First-principles data

Crystal; Symmetry; Case; Functional; Remark; Result
clean GaAs(110); -; "reaction SiH4(g) → SiH3* + H* (dissociative adsorption; SiH3 goes to the As atom and H to the Ga atom) at two bonded surface atoms (bare Ga and bare As), 1.35 nm² cell"; ωB97M-V//r2SCAN+rVV10; not checked against measurements; "adsorption energy before reaction (negative if bound) -0.39 eV; reaction energy (from the separated reactants to the product) -0.72 eV"
amorphous InGaZnO4 of low density (5.53 g/cm³); -; "O atom (bonded to 3 Ga; 2.59 Å from the defect) at an O vacancy holding two H (charge +2; as one H on metal and a hydroxyl; the missing O was bonded to 1 In, 1 Ga and 1 Zn; nearest metals Zn at 1.9 Å, In at 2.1 Å, Ga at 2.7 Å, Zn at 3.4 Å and Zn at 3.4 Å)"; HSE06 on r2SCAN geometries; "such values missed their lab check; a learned potential made the glass"; quadrupole coupling C_Q of ¹⁷O -3.57 MHz
the reaction SiClOCH(CH3)2* → CH3CH(CH3)O* + SiCl* on Si-terminated C49-TiSi2(021) (axes a < c < b); -; -; rev-vdW-DF2; this method missed its lab check; activation barrier from the adsorbed reactant 0.39 eV
gaseous 1,3,5-C6H3F3; -; name: 1,3,5-trifluorobenzene; binary-encounter-Bethe (BEB) theory on Hartree-Fock orbitals with an ωB97M-V threshold; not checked against measurements; "electron-impact ionization rate coefficient (Maxwellian electrons, kT = 2 eV) 2.6e-16 m³/s; electron-impact ionization rate coefficient (Maxwellian electrons, kT = 3 eV) 2e-15 m³/s; electron-impact ionization rate coefficient (Maxwellian electrons, kT = 5 eV) 1.3e-14 m³/s; electron-impact ionization rate coefficient (Maxwellian electrons, kT = 10 eV) 7e-14 m³/s"
La/Ta co-substituted ZrO2 (monoclinic, P21/c) with cation fractions of 3.12% and 3.12%, respectively; -; fully relaxed Zr30LaTaO64 supercell, one special quasi-random structure; PBEsol; not checked against measurements; energy relative to the polar Pca21 phase -43.8 meV per formula unit
amorphous Si3N4 with areal densities of 4.3 × 10¹⁴ NH2/cm² and 4.3 × 10¹⁴ NH/cm²; -; "surface Si atom (bonded to 4 N; 2.6 Å below the surface's top heavy atom; one of 12 alike)"; HSE06 ΔSCF on r2SCAN+rVV10 geometries; "its lab check passed, but had no case like this; one small patch, and a learned potential made the glass; the surface is metastable, as it has a lower form"; "core-level Si 2p3/2 binding energy (from the vacuum level, calibrated to one measured line) 105.43 eV; core-level Si 2p3/2 binding-energy shift (relative to the substrate's own line) 0.16 eV"
pristine TiN(100); -; reaction Mo(NMe2)4 → Mo(NMe2)3* + NMe2* (Mo(NMe2)4 = tetrakis(dimethylamido)molybdenum), in-plane cell area 1.16 nm², pressure of the gas 10 Pa; transition-state theory on r2SCAN+rVV10; "this method missed its lab check on sticking probabilities; a higher saddle may lie on the way; a structure isn't fully relaxed; crowded by its periodic images; the path was followed in a higher electronic state; the product can fall back, so it assumes a further step that takes 1 s; with estimated vibrations"; "log10 of the net rate per site in s⁻¹, ignoring competing reactions (150 °C) -2.2; log10 of the net rate per site in s⁻¹, ignoring competing reactions (250 °C) -2.1; log10 of the net rate per site in s⁻¹, ignoring competing reactions (350 °C) -1.9; log10 of the net rate per site in s⁻¹, ignoring competing reactions (450 °C) -1.8"
VP2; C2/m, No. 12; -; optB88-vdW//rev-vdW-DF2; not checked against measurements; harmonic enthalpy of formation at 298 K (from solid V and black phosphorus) -0.600 eV/atom
ZrO2 with the monoclinic P21/c crystal structure; -; under no external stress; HSE06; -; "mean static permittivity (at fixed strain) 19.2; lowest principal static permittivity (at fixed strain) 16.2; middle principal static permittivity (at fixed strain) 19.9; highest principal static permittivity (at fixed strain) 21.6"
gaseous WCl3Br2; -; name: dibromotrichlorotungsten; ωB97X-D3(BJ); -; "highest Hirshfeld spin population on one Cl atom 0.08; Hirshfeld spin population on each Br atom 0.04"
MgO; -; La(Mg) center, 1×10²⁰ cm⁻³ of defects in the +1 charge state, neglecting phonon-carrier scattering; PBEsol (partly with r2SCAN force constants) + T-matrix and Boltzmann transport; "the same calculation in r2SCAN missed its lab check on dopants that give free carriers; the defect's scattering is probably a little low"; "mean phonon-defect scattering rate from the force-constant change alone (2 THz) 0.38 ns⁻¹; mean phonon-defect scattering rate from the force-constant change alone (3 THz) 2.5 ns⁻¹; mean phonon-defect scattering rate from the force-constant change alone (4 THz) 11 ns⁻¹; mean phonon-defect scattering rate from the force-constant change alone (6 THz) 140 ns⁻¹; mean phonon-defect scattering rate from the force-constant change alone (8 THz) 160 ns⁻¹; mean phonon-defect scattering rate from the force-constant change alone (12 THz) 250 ns⁻¹"
the transition state of the gas-phase protolysis Ru(C2H5)Cp(CO)2 + H2O2 → Ru(OOH)Cp(CO)2 + C2H6; -; singlet path; ωB97X-D3(BJ); -; "magnitude of the imaginary frequency 1029 cm-1; Ru-H distance (additional bond between the two reactants) 1.86 Å; Ru-H Mayer bond order (additional bond between the two reactants) 0.18; total Hirshfeld charge on the first reactant's atoms 0.22 e"